PBE+D3(BJ) run on ordered ZrS0.5SeTe0.5 (Pm, No. 6), sheet, 1-layer finished: ΔEf = -1.19 eV/atom
PBE run on Ba2SrSn3O9 (P-3m1, No. 164) finished: me* = 0.15 m₀